Within r2SCAN, O vacancy in the vicinity of the a-InGa3Zn2O8/a-HfO2 interface (1.0 Å into the amorphous HfO2 from interface 1, at a site bonded to 3 Hf) (remark: one site in one model; one charge is only metastable; the same calculation in HSE06 missed its lab check) is found to have a transition level above valence band of amorphous InGa3Zn2O8 (+1/0) of 3.08 eV.
Within HISS, O vacancy in the vicinity of the a-InGa3Zn2O8/a-Al2O3 interface (3.1 Å into the amorphous Al2O3 from interface 2, at a site bonded to 3 Al) (remark: one site in one model; one charge is only metastable; the same calculation in HSE06 missed its lab check) is found to have a transition level above valence band of amorphous InGa3Zn2O8 (+1/0) of 4.27 eV.